crystal	symmetry	case	method	remark	result
monoclinic HfO2	P21/c	Si on Hf's site next to interstitial H, charge +1, C1 symmetry	PBEsol at r2SCAN's lattice	-	H–O bond length at the defect 1.007 Å; H···O distance from the defect H atom to the nearest acceptor it points toward 1.694 Å; ⟨d(Si–O)⟩ over 3 O neighbors of the defect Si 1.653 Å
quartz (SiO2)	P3221, no. 154	hydrogen interstitial defect next to a vacant silicon site, defect charge -1, C1 point symmetry	PBEsol at r2SCAN's lattice	may depend on the cell's size and k-points	H–O bond length at the defect 1.169 Å; H···O distance from the defect H atom to the nearest acceptor it points toward 1.255 Å; O–O bond length at the defect 1.471 Å